Calculated properties

| compound | case | theory | remark | result |
|---|---|---|---|---|
| reaction Cu(P(CH3)3)(acac)* → Cu(CH3C(O)CHC(CH2)O)(P(CH3)3)* + H* on Al-terminated θ-CuAl2(001) precovered with 5.5 C2H5 per nm² | 1.83 nm² cell, acac: acetylacetonate | optB88-vdW//rev-vdW-DF2 | the same calculation in rev-vdW-DF2 missed its lab check on clean surfaces' barriers; the surface itself rearranges; the layer rearranges into a higher form than its reference, and a lower one may exist | energy of the transition state relative to the gas-phase reactant 0.51 eV |
| the reaction Ir(CH2CHCH2)(CO)3* → Ir(CH2CHCH)(CO)3* + H* on Ir(211) precovered with 5.5 H per nm² | 1.82 nm² cell | r²SCAN+rVV10//rev-vdW-DF2 | the same calculation in rev-vdW-DF2 missed its lab check on clean surfaces' barriers | energy of the transition state relative to the gas-phase reactant -3.08 eV |
| Cl loss from TiCl4* to form TiCl3* and Cl* on the Si-terminated (111) facet of C54-type TiSi2 already bearing 5.9 I adatoms per nm² | simulation cell of 1.36 nm² in the surface plane | rev-vdW-DF2 | this method missed its lab check on clean surfaces' barriers; the layer has a lower arrangement that the search missed; any barrier to entering the layer is left out; only an estimate, as no saddle converged | energy of the transition state relative to the gas-phase reactant 0.09 eV |
| the reaction Rh(Me-amd)(CO)2* → Rh(CO)2* + Me-amd* on Rh(111) precovered with 10.2 H per nm² | 1.57 nm² cell, Me-amd: N,N'-dimethylacetamidinate | optB88-vdW//rev-vdW-DF2 | the same calculation in rev-vdW-DF2 missed its lab check on clean surfaces' barriers; the barrier may be far too high, as the path may not begin at the reactant's lowest pose; DFT didn't follow the whole path | energy of the transition state relative to the gas-phase reactant -2.89 eV; energy of the transition state less that on the clean surface, both relative to the gas 0.36 eV |
| elementary reaction WF6* → WF5* + F* on Si-terminated WSi2(112) (tetragonal phase) at a preadsorbed Si coverage of 14.5 nm⁻² | simulation cell of 1.24 nm² in the surface plane | RPBE//rev-vdW-DF2 | the search may have missed a lower arrangement of the layer; the saddle is mainly another motion than the bond's breaking | energy of the transition state relative to the gas-phase reactant 0.35 eV |
| reaction Co(iPr-amd)2* → Co(CH3CH(CH3)NC(CH3)NC(CH3)CH3)(iPr-amd)* + H* on Co/Si-terminated CoSi(100) precovered with 2.6 CH3 per nm² | 1.56 nm² cell, iPr-amd: N,N'-diisopropylacetamidinate | RPBE//rev-vdW-DF2 | the barrier may be far too high, as the path may not begin at the reactant's lowest pose; may be bound too weakly, as this method favours another spin | energy of the transition state relative to the gas-phase reactant 2.00 eV |
| NbI5* → NbI4* + I* step on Si-terminated NbSi2(10-12) at a CH3 precoverage of 6.5 nm⁻² | simulation cell of 1.53 nm² in the surface plane | RPBE//rev-vdW-DF2 | the barrier may be far too high, as the path may not begin at the reactant's lowest pose; the surface itself rearranges; the layer rearranges into a higher form than its reference, and a lower one may exist; may include a further rebuilding of the surface | energy of the transition state relative to the gas-phase reactant 4.24 eV |
| reaction Ni(CH2CHCH2)(Cp)* → Ni(cyclo[CCHCHCHCH])(CH2CHCH2)* + H* on Ni/Si-terminated NiSi(111) precovered with 4.3 I per nm² | simulation cell of 1.16 nm² in the surface plane | r²SCAN+rVV10//rev-vdW-DF2 | the same calculation in rev-vdW-DF2 missed its lab check on clean surfaces' barriers; the barrier may be too high, as the path starts above the reactants' lowest state; the layer rearranges into a higher form than its reference, and a lower one may exist; any barrier to entering the layer is left out | energy of the transition state relative to the gas-phase reactant -0.04 eV |
| elementary step HCOOH* → HCO* + OH* on Ru(0001) at an O precoverage of 9.8 nm⁻² | simulation cell of 1.02 nm² in the surface plane | RPBE//rev-vdW-DF2 | the barrier may be too high, as the path starts above the reactants' lowest state; the layer rearranges into a higher form than its reference, and a lower one may exist; any barrier to entering the layer is left out | energy of the transition state relative to the gas-phase reactant 1.09 eV |
| Si3H8* → SiH3SiH2SiH2* + H* on the Si-terminated tetragonal MoSi2(112) surface with 9.7 CO/nm² preadsorbed | simulation cell of 1.24 nm² in the surface plane | rev-vdW-DF2 | this method missed its lab check on clean surfaces' barriers; the layer has a lower arrangement that the search missed; the surface itself rearranges; counts from the reactant's rearranged layer; the top may be too high, as its layer is in a higher form than the reactant's; may include a further rebuilding of the surface; any barrier to entering the layer is left out; the top lies below the separated reactants or products | energy of the transition state relative to the gas-phase reactant 0.22 eV |
| bond-breaking step NH3* → NH2* + hydrogen adatom on molybdenum (110) with a preadsorbed PF3 density of 3.6 nm⁻² | simulation cell of 1.12 nm² in the surface plane | rev-vdW-DF2 | this method missed its lab check on clean surfaces' barriers; any barrier to entering the layer is left out | energy of the transition state relative to the gas-phase reactant -0.60 eV |
| Al(C2H5)3* → Al(C2H5)2* + C2H5* on RuAl(100) with Al termination and a CO precoverage of 7.4 per nm² | simulation cell of 1.07 nm² in the surface plane | r²SCAN+rVV10//rev-vdW-DF2 | the same calculation in rev-vdW-DF2 missed its lab check on clean surfaces' barriers; the barrier may be too high, as the path starts above the reactants' lowest state; the surface itself rearranges; the layer rearranges into a higher form than its reference, and a lower one may exist; any barrier to entering the layer is left out; an earlier saddle may be higher | energy of the transition state relative to the gas-phase reactant -0.84 eV |
| the reaction SiH3Cl* → SiH3* + Cl* on Si-terminated NiSi2(111) precovered with 1.7 PF3 per nm² | 1.15 nm² cell | RPBE//rev-vdW-DF2 | any barrier to entering the layer is left out; only an estimate, as no saddle converged | energy of the transition state relative to the gas-phase reactant 0.84 eV |